We ran DFT-PBEsol on Sc6SiSe3S2 [C2/m] and found that its elastic-constant Debye temperature TD is 444.9 K.

We ran SevenNet-l3i5 (machine-learned potential) on sodium strontium orthoborate [C2/m] and found that its elastic-constant Debye temperature TD is 419.3 K.

When MgHg₂STeSe [P1] is calculated with DFT-PBEsol, the elastic-constant Debye temperature TD is 162.7 K.

When CaZrAs2O8 [C2/m] is calculated with MACE-MPA-0 (machine-learned potential), the elastic-constant Debye temperature TD is 412.9 K.

When BaLa₂Co [P3̄m1] is calculated with DFT-PBEsol, the elastic-constant Debye temperature TD is 133.6 K.

When Au₇In₂Ga₂ [C2/m] is calculated with DFT-PBEsol, the elastic-constant Debye temperature TD is 150.3 K.

When Lu₄S₅O₃ [Cm] is calculated with DFT-r2SCAN, the elastic-constant Debye temperature TD is 272.0 K.

When CoNi₃Pt₄ [P1] is calculated with SevenNet-l3i5 (machine-learned potential), the elastic-constant Debye temperature TD is 296.2 K.

We ran DFT-r2SCAN on Ba2SrCaS4 [Cmmm] and found that its elastic-constant Debye temperature TD is 304.1 K.

We ran DFT-r2SCAN on SrAs2Se2S2 [P1] and found that its elastic-constant Debye temperature TD is 165.2 K.

We ran DFT-r2SCAN on Zr4Si4Te2SeS [I4mm] and found that its elastic-constant Debye temperature TD is 362.0 K.

When La₂PtSi₂ [C2/m] is calculated with DFT-PBEsol, the elastic-constant Debye temperature TD is 271.1 K.

We ran DFT-PBEsol on La₃Ga₃Ge [Imm2] and found that its elastic-constant Debye temperature TD is 255.2 K.

We ran DFT-PBEsol on CsK₂Au₂ [Cmc2₁] and found that its elastic-constant Debye temperature TD is 93.30 K.

We ran DFT-PBEsol on ordered In₀.₅Al₀.₅S [C2/m] and found that its elastic-constant Debye temperature TD is 256.7 K.

We ran DFT-PBEsol on Sc₃SiSe₂ [C2/c] and found that its elastic-constant Debye temperature TD is 431.2 K.

We ran DFT-PBEsol on Ta5Te4 [I4/m] and found that its elastic-constant Debye temperature TD is 221.2 K.

We ran EAM (force field) on Ni₄Au₂Cu₃ [C2/m] and found that its elastic-constant Debye temperature TD is 256.0 K.

We ran PET-MAD-S 1.6 (machine-learned potential) on CdZnSnPbAs₄ [I4̄] and found that its elastic-constant Debye temperature TD is 224.2 K.

We ran GFN1-xTB (tight binding) on CaTi₂O₄ [Cmcm] and found that its elastic-constant Debye temperature TD is 731.5 K.

We ran MACE-MPA-0 (machine-learned potential) on Pb₂SrCaTe₄ [P2/m] and found that its elastic-constant Debye temperature TD is 187.6 K.

When Pt₃Cu₂In [Cmmm] is calculated with DFT-PBEsol, the elastic-constant Debye temperature TD is 276.7 K.

We ran DFT-PBEsol on Na₂ScO₆I [R3̄] and found that its elastic-constant Debye temperature TD is 564.2 K.

We ran DFT-PBEsol on CsCuCdSe2 [Cmme] and found that its elastic-constant Debye temperature TD is 142.8 K.